{"compound": "m-zirconium oxide", "system": "Hg_Zr, charge -1, spin 1/2, about C1 symmetry, nucleus: Zr with 7 O at 2.01 to 2.33 Å, 4.67 Å from the atom with the most spin", "method": "PBEsol on HSE06 geometries", "remark": "this charge is never the stable one; the isotropic part is numerically unsure by about 3 MHz; the isotropic part lacks core polarization", "isotropic hyperfine parameter a for zirconium-91 [MHz]": -14.4}
{"compound": "HfZrO4 (hafnium zirconate)", "space_group": "Pc", "system": "S_O, polar orthorhombic phase, Hf and Zr in alternate (001) planes, charge +3, spin 1/2, on the O site with 2 Hf and 1 Zr at a mean 2.11 Å, about C1 symmetry, nucleus: Zr with 7 O at 1.97 to 2.37 Å, 4.38 Å from the atom with the most spin", "method": "PBEsol on HSE06 geometries", "remark": "this charge is never the stable one; the isotropic part is numerically unsure by about 3 MHz; the isotropic part lacks core polarization", "isotropic hyperfine parameter a for zirconium-91 [MHz]": -2.68}